Calculated properties

1. non-crystalline Si0.79Al0.11Zn0.1Ox: r²SCAN+rVV10 (remark: a learned potential made the glass; the cells have voids; this method failed its lab check; its conductivities tend to be low) Allen–Feldman κ at 600 K 1.04 W m⁻¹ K⁻¹